Formula; Symmetry; System; Functional; Remark; Result
formation of Al(CH2CHCH2)* and N(CH3)2* from Al(CH2CHCH2)(N(CH3)2)* on the NiAl(100) surface terminated by Al atoms; -; -; RPBE//rev-vdW-DF2; this method puts whole depositions too far uphill; reaction energy with each species adsorbed separately 0.03 eV
rock salt Al0.67Sc0.33N with As on 2.08% of the anion sites; -; stress-free, one quasi-random Al32Sc16N47As cell; HSE06 on r2SCAN+rVV10 geometries; this method missed its lab check; calculated VBM–CBM gap (counting any defect levels) 2.29 eV
HF2⁻ attack on cluster-modeled low-k organosilicate (Si(CH3)(OH)2-OSiH3) in water with Si-O bond rupture; -; 1 further explicit water, etchant at 1 mol/L, associative path; ωB97M-V/C-PCM//B3LYP-D4; "this method missed its lab check; the change with temperature is unreliable; with so few waters the barrier may be far off"; log10 of the reaction rate per bond in 1/s from the Eyring equation at 80 °C with 1 M etchant 3.3
bixbyite indium oxide; -; Re-for-In substitution (Re_In), on the In site with 6 O neighbours at a mean 2.18 Å, net spin 2 μB at charge +2 and 3 μB at charge +1, in a metastable form at charge +2; r²SCAN; "the host also self-traps holes; such energies were too low in their lab check"; vertical emission energy for radiative hole capture at charge state +1 0.46 eV
amorphous In-Ga-Zn-O (In:Ga:Zn = 3:2:1); -; "O atom (bonded to 3 In and 1 Ga; 3.30 Å from the defect) at interstitial H (charge -1; as a hydroxyl; nearest metals Ga at 2.4 Å, In at 2.7 Å, Ga at 2.8 Å, Ga at 3.0 Å and Ga at 3.0 Å)"; r²SCAN; "such values missed their lab check; a learned potential made the glass; metals trap two of the electrons, and in HSE06 such forms are almost never as stable as charge +1"; "¹⁷O NMR quadrupolar coupling parameter C_Q 2.53 MHz; EFG tensor asymmetry 0.65"
bare rutile SnO2(110); -; ordered monolayer of the carboxylic acid C13H10O2 (R-COOH → RCOO* + H*, R = biphenyl-4-yl, H* on a surface anion); optB88-vdW on rev-vdW-DF2 geometries; "not checked against measurements; sensitive to the slab's thickness; a small difference, which magnifies errors"; differential reaction energy per molecule from 2.33 to 3.11 molecules/nm² (negative = favorable) -2.8 eV
Ta2AlC; P63/mmc, #194; Cl bound to the Ta vacancy, Cl next to 3 Al and 1 Ta, including the vacancy's formation, Cl taken from Cl2 gas, removed Ta referred to the pure element; r²SCAN; not checked against measurements; "solution energy E_sol excluding zero-point energy 3.79 eV; heat of solution with zero-point correction 3.82 eV"
monoclinic hafnium oxide; -; La–Sc complex (La_Hf–Sc_Hf), charge -1, spin 1/2, about C1 symmetry, nucleus: Hf with 7 O at 2.01 to 2.32 Å, 2.07 Å from the atom with the most spin; DD-PBE0 on HSE06 geometries; "this charge is never the stable one; the isotropic part lacks core polarization"; "isotropic hyperfine coupling constant of ¹⁷⁷Hf -22.9 MHz; ¹⁷⁷Hf anisotropic hyperfine parameter b (A∥ = a + 2b) -0.80 MHz"
θ-alumina; -; Al-site vacancy (V_Al), on the Al site with 4 O neighbours at a mean 1.77 Å, net spin 3 μB at charge 0 and 2 μB at charge -1; HSE06 + one-dimensional multiphonon theory; "the spin is unsure; from an extrapolated curve; near or past the s-wave limit, so it only shows fast capture; such values missed their lab check badly, and real capture can be far faster"; "direct multiphonon hole capture cross-section at 300 K, charge state -1 4.2e-13 cm²; direct multiphonon hole capture cross-section at 150 K, charge state -1 8.8e-13 cm²; direct multiphonon hole capture cross-section at 450 K, charge state -1 2.5e-13 cm²; hole capture coefficient Cp at 300 K by direct multiphonon capture, initial charge state -1 1.9e-06 cm³/s; activation energy of the hole capture cross section near 300 K for charge state -1 -0.03 eV"
single Ge atom adsorbed on clean AlN(10-10); -; -; transition-state theory on PBEsol with r2SCAN+rVV10's prefactor; "the same calculation in r2SCAN+rVV10 missed its lab check on barriers; assumes that the spin changes freely along the path"; "rate constant k_hop(25 °C) per path, easiest direction 1.7e+07 s⁻¹; rate constant k_hop(100 °C) per path, easiest direction 1.9e+08 s⁻¹; rate constant k_hop(250 °C) per path, easiest direction 2.9e+09 s⁻¹; rate constant k_hop(400 °C) per path, easiest direction 1.3e+10 s⁻¹"
diffusion of the interstitial H along the coincidence interface of RuAl(110) with Ti-terminated TiN(111); -; matched at 13:21 surface cells, rotated by 11.3°, TiN strained by 1.7% and -1.2%; PBEsol; "the same calculation in r2SCAN missed its lab check; an idealized interface"; "energy barrier to migration along [001] 0.69 eV; energy barrier to migration along [1-10] 0.69 eV; excess migration barrier over bulk for the easiest direction 0.51 eV; migration barrier in the easiest direction minus the bulk's, plus the segregation energy -0.15 eV"
RuCl2(CO)3 on NH-precovered Ru(0001) (7.9 NH/nm²); -; 1.02 nm² cell; rev-vdW-DF2; "this method missed its lab check on clean surfaces; the layer rearranges into a higher form than its reference, and a lower one may exist; an adsorbed state may be short-lived; it may split as it lands"; E_ads − E_ads(clean surface), positive if weaker 1.41 eV
ZrO2(-111) (monoclinic phase, bare surface); -; ligand transfer O* + PCl3 → O-PCl2* + Cl*, which hands Cl to a top Zr atom (originally bonded to 6 O), 1.33 nm² cell; RPBE//r2SCAN+rVV10; not checked against measurements; energy of adsorption before the reaction step (negative if bound) 0.35 eV
AlH(CH3)2(ad) → Al(CH3)2(ad) + H(ad) on Al/Sc-terminated Al3Sc(111) precovered with N(CH3)2 at 4.3 × 10¹⁴ cm⁻²; -; 1.16 nm² cell; harmonic transition-state theory on r2SCAN+rVV10//rev-vdW-DF2; the same calculation in rev-vdW-DF2 missed its lab check on clean surfaces' barriers; "log10(k1/s⁻¹), forward step, T = 200 °C 11.7; log10(k1/s⁻¹), forward step, T = 300 °C 11.9; log10(k1/s⁻¹), forward step, T = 400 °C 12.0; log10 of the backward rate constant in site⁻¹ s⁻¹ at 300 °C and unit coverages 9.9"
amorphous In-Ga-Zn-O (In:Ga:Zn = 5:1:6); -; "In atom (bonded to 5 O; to 6 O without the defect; 3.91 Å from the defect) at interstitial H (charge -1; as a hydroxyl; nearest metals Zn at 2.3 Å, Zn at 2.4 Å, Zn at 2.5 Å, In at 2.5 Å and Zn at 2.8 Å)"; LAK on r2SCAN geometries; "such values missed their lab check, which had only other elements; a learned potential made the glass; it may ionize in a larger cell; metals trap two of the electrons, and in HSE06 such forms are almost never as stable as charge +1; the sign means little, as η is near 1"; ¹¹⁵In quadrupole coupling C_Q (eQV_zz/h) 150 MHz
GeH2(OH)-SiH3 + H2SO5 reaction in water (Ge–Si bond oxidation, cluster model of SiGe); -; 3 further explicit waters, etchant at 1 mol/L, its parts already together, multistep oxidation; PBE0-D3(BJ)/SMD//B3LYP-D4; "this method missed its lab check; the change with temperature is unreliable; ωB97M-V's barriers for Ge and SiGe are far above those from measured etch rates"; "log10 of the per-bond transition state theory rate in s⁻¹ at 80 °C with 1 M preformed etchant complex -0.1; log10 of the per-bond transition state theory rate in s⁻¹ at 130 °C with 1 M preformed etchant complex 0.3"
amorphous Ga-Zn oxide (Ga:Zn = 5:1); -; "Zn atom (bonded to 4 O; to 5 O without the defect; 2.26 Å from the defect) at an O vacancy (charge 0; the missing O was bonded to 2 Ga and 1 Zn; nearest metals Ga at 1.6 Å, Ga at 1.6 Å, Zn at 2.3 Å, Ga at 2.9 Å and Ga at 3.2 Å)"; HSE06 on r2SCAN geometries; "such values missed their lab check; a learned potential made the glass"; zinc-67 quadrupolar coupling C_Q -14.7 MHz
reaction IrCp(CO)2* → Ir(cyclo[CCHCHCHCH])(CO)2* + H* on Ir(211) precovered with 5.5 H per nm²; -; 1.82 nm² cell; harmonic transition-state theory on RPBE//rev-vdW-DF2; "an adsorbate's ring lies on the surface, and has nearly left its metal; may be too fast, as any rise to the separated fragments isn't counted"; "log10(k1/s⁻¹), forward step, T = 200 °C 8.5; log10(k1/s⁻¹), forward step, T = 300 °C 9.6; log10(k1/s⁻¹), forward step, T = 400 °C 10.3"
rutile (titanium dioxide); -; Os-for-Ti substitution (Os_Ti), charge +2, spin 1, about C2h symmetry, nucleus: O with 1 Os at 1.95 Å and 2 Ti at 2.00 to 2.01 Å, 1.95 Å from the atom with the most spin, mean of 2 alike; HSE06; -; "smallest-magnitude principal value of the ¹⁷O hyperfine tensor -5.87 MHz; intermediate-magnitude principal value of the ¹⁷O hyperfine tensor 8.04 MHz; oxygen-17 hyperfine interaction tensor eigenvalue farthest from zero -14.3 MHz; core-polarisation term of the isotropic ¹⁷O HFCC 8.59 MHz"
H interstitial in amorphous InGaZnO4 (cooling rate 270 K/ps); -; 168-atom sample no. 6; HSE06 (relaxed in HSE06) + transition-state theory with r2SCAN prefactors; "a learned potential made the glass; the activation energy is too high, to judge by measurements"; log10 of the defect diffusion coefficient in cm²/s at 100 °C, with the Fermi level at the CBM and trapping at charge -1 -19.5
Mn at the Σ11 (332)[1-10] symmetric tilt grain boundary in bcc Mo; -; substituting for Mo 2.5 Å from the boundary plane, one solute atom per 0.93 nm²; r²SCAN; this method missed its lab check; dopant or impurity segregation energy, bulk Mo substitutional site as zero (negative if trapped) -0.15 eV
HBr + Cd(OH)(SH)(H2O)2 reaction yielding H2S + CdBr(OH)(H2O)2 in water; -; undissociated molecules at 1 mol/L in pure water, no explicit solvent; ωB97M-V/C-PCM//B3LYP-D4; checked against only a few measurements; free energy of reaction ΔGr (T = 25 °C) -63.9 kJ mol⁻¹
amorphous oxide of Ga and Zn in the atomic ratio 1:5; -; "Zn atom (bonded to 4 O; 2.99 Å from the defect) at interstitial H (charge -1; as H on metal; nearest metals Zn at 1.6 Å, Zn at 1.7 Å, Zn at 2.4 Å, Zn at 2.4 Å and Zn at 3.0 Å)"; r²SCAN; "such values missed their lab check; a learned potential made the glass; usually not the lowest form at this charge"; "zinc-67 quadrupolar coupling C_Q 27.1 MHz; EFG tensor asymmetry 0.37"
H-passivated Si(111) (initially one H per top-layer Si) with HCl added at a coverage of 3.5 nm⁻²; -; recoil ejection of Cl from the surface, kick along the outward normal to the Cl atom, which has 1 Cl-Si bond to the surface and is outermost, 1.15 nm² cell at 0 K, one trajectory after a recoil of 4.271 eV, the departing fragment being the kicked atoms with any ligands that hung on them, less any that have broken away; r2SCAN molecular dynamics; -; "rise of the departing fragment at 10.65 fs 0.50 angstrom; rise of the departing fragment at 23.34 fs 1.02 angstrom; rise of the departing fragment at 38.74 fs 1.51 angstrom; rise of the departing fragment at 71.74 fs 2.01 angstrom; rise of the departing fragment at 124.54 fs 2.51 angstrom; rise of the departing fragment at 210.34 fs 3.00 angstrom"
BN; F-43m; interstitial H, net spin 1 μB at charge 0 and 0 μB at charge -1, in a metastable form at charge 0; HSE06; -; "generalised configuration coordinate offset ΔQ between the 0 and -1 charge states 1.39 amu^½ Å; largest shift in atomic position between the relaxed 0 and -1 charge states 0.39 angstrom"
wurtzite gallium nitride; P63mc, #186; Ge–Mn complex (Ge_Ga–Mn_Ga), net spin 3 μB at charge +2 and 4 μB at charge +1; r²SCAN; "the pair isn't bound at some charges; such values missed their lab check"; luminescence band width at 0 K for capture of an electron by the defect with charge +2 0.46 eV
amorphous In-Ga-Zn-O (In:Ga:Zn = 5:1:3); -; "In atom (bonded to 5 O; to 6 O without the defect; 3.15 Å from the defect) at interstitial H (charge +1; as a hydroxyl; nearest metals In at 2.5 Å, In at 2.6 Å, Zn at 2.6 Å, In at 2.7 Å and Zn at 2.7 Å)"; r²SCAN; "not checked against measurements; a learned potential made the glass; without the cell's charged background, about 0.2 eV higher per unit of positive charge; with the core hole its sign may differ"; "initial-state chemical shift of the In 1s binding energy from its mean in the defect-free film 0.03 eV; change in the atom's initial-state In 1s binding energy on introducing the defect 0.06 eV"
protonolysis reaction RuOF4(g) + HBr(g) → RuOBrF3(g) + HF(g); -; -; CCSD(T)//ωB97X-D3(BJ); "the same calculation in ωB97M-V missed its lab check on activation energies; part of the path wasn't followed, so the barrier may be higher; its basis overbinds saddles with such heavy atoms, so the barrier is probably too low"; ΔH‡ (298 K, singlet path, vs. separated reactants) 30.8 kJ mol⁻¹
(Mg, Sb) co-doped rutile TiO2 with 1 Mg and 2 Sb on Ti sites in 16 formula units; -; lowest arrangement found, stress-free, space group Fmm2; LDA; "not checked against measurements; the rutile cell can't hold a distortion that may lower it"; calculated VBM–CBM gap 1.80 eV
amorphous oxide of In and Ga in the atomic ratio 1:2; -; "O atom (neighbours Ga at 1.88 Å (which has 4 O), Ga at 1.88 Å (5 O), In at 2.20 Å (5 O); 2.26 Å from the defect) at an O vacancy (charge +2; the missing O was bonded to 2 In and 2 Ga; nearest metals In at 2.0 Å, Ga at 2.3 Å, Ga at 2.4 Å, In at 2.5 Å and In at 3.5 Å)"; r2SCAN ΔSCF; "not checked against measurements; a learned potential made the glass; without the cell's charged background, about 0.2 eV higher per unit of positive charge"; EB(O 1s) − ⟨EB(O 1s, defect-free film)⟩ 0.19 eV
amorphous oxide of In and Zn in the atomic ratio 1:2; -; "O atom (bonded to 1 In and 2 Zn; 3.93 Å from the defect) at interstitial H (charge -1; as a hydroxyl; nearest metals Zn at 2.4 Å, Zn at 2.5 Å, In at 2.9 Å, Zn at 3.0 Å and In at 3.1 Å)"; r²SCAN; "such values missed their lab check; a learned potential made the glass; it may ionize in a larger cell; metals trap two of the electrons, and in HSE06 such forms are almost never as stable as charge +1; includes a lasting rearrangement of the glass"; "¹⁷O NMR quadrupolar coupling parameter C_Q 4.48 MHz; EFG tensor asymmetry 0.23"
4H-silicon carbide; P63mc, #186; S–F complex (S_C–F_i), 4H polytype, charge +1, Cs symmetry, local vibrational mode: the only one found about its light atoms, mostly of atoms other than the defect's F, in a phonon gap; r²SCAN; "its lab check passed, but had no case like this; further local modes may be missing"; ¹²C→¹³C isotope shift of the harmonic frequency for one C atom 2.29 Å from the defect's F -17.3 1/cm